Simulation summary

MgAl<sub>2</sub>SiP<sub>4</sub> in I-42m
functional: DFT (r2SCAN)
calculated band gap: 1.8 eV

Pb<sub>12</sub>Ti<sub>11</sub>TcO<sub>35</sub>F in P1
functional: DFT (r2SCAN)
calculated band gap: 1.4 eV